| formula | functional | remark | σ(Em,min) over sites, proton hop to another O, q = +1 [eV] |
|---|---|---|---|
| interstitial H in amorphous Sn-Zn oxide (Sn:Zn = 1:1) | HSE | a learned potential made the glass; not checked against measurements | 0.23 |